DFT results

1. (110)-oriented Co5Fe4Ge surface (C2/m): r2SCAN E_vac − EF 4.50 eV
2. Cs3O4 (Fdd2): r²SCAN+rVV10 (remark: the magnetic order is undecided) magnetic moment per atom 0.14 μB per atom
3. Ca2BiCrO6 (P21/c), (100) surface: HSE06, as a correction to r²SCAN+rVV10 (remark: about 1.2 eV less on a face of like energy) HSE06 depth of the valence band maximum below the vacuum level 5.95 eV, depth of the HSE06 conduction band edge below the vacuum level at the most stable surface 3.63 eV
4. BaRh3Si2 (Imma), (101) surface: RPA, on RPBE's structures E_ads^RPA(CO) -1.75 eV
5. rock salt lead polonide: r²SCAN, over all directions electron effective mass m* 0.12 mₑ
6. (110)-oriented Ga3MnRu4 surface (Im-3m): RPBE energy of nitrogen adsorption with the revised Perdew–Burke–Ernzerhof (RPBE) functional -0.86 eV
7. CoCuO7P2 (P1): r²SCAN+U modulus of elasticity in shear 38 GPa, Young's modulus 101 GPa
8. Y15Bi16MoO48 (R3): r2SCAN bulk modulus 52 GPa
9. Er2MgSe4 (Fd-3m), (100) surface: band alignment in G0W0 (on r²SCAN's bands) (remark: 4f levels left out) G0W0 ionization potential 6.72 eV, E_vac − E_CBM (G_0W_0) 3.66 eV, E_CBM − E(H⁺/H₂) at pH 7 (G0W0, vacuum energy scale) 0.36 eV, G0W0 driving force for oxygen evolution at pH 7 1.46 eV, G₀W₀ minimum band-edge margin for overall water splitting at neutral pH on the lowest-energy surface 0.36 eV
10. AuLaTe2 (Pbcm): r2SCAN (remark: with most of the surface rearranged) elongation of the equilibrium morphology 1.02, flatness of the Wulff construction 1.154, largest {hkl} Wulff area fraction 26 %, Wulff-averaged surface energy 0.44 J m⁻², E_f of a 5 nm nanoparticle -1.111 eV/atom, sphericity of the equilibrium crystal shape 0.94
11. Ca2IrSi (Amm2): r2SCAN cell volume per atom 24.1 Å^3/atom
12. GaSe2 (P-1): r²SCAN+rVV10 cell volume per atom 25.6 Å^3/atom
13. CaAg2O4 (I41/a): r²SCAN+U density 5.99 g cm⁻³, E_compound − E_competing phases -82 meV atom⁻¹
14. As3Ga5Te3 (Pmm2): the study of doping limits (r²SCAN+rVV10, against HSE06's band edges) upper limit of the Fermi level under n-type doping, measured down from the CBM 0.15 eV, p-type dopability limit above the valence band edge -0.79 eV, max(n-type doping limit below CBM, p-type doping limit above VBM) 0.15 eV
15. Ge2MnPd7 (I4/mmm): r2SCAN formation energy per atom -0.46 eV/atom
16. Pd16PbSi15 (Cm): r2SCAN bulk modulus 154 GPa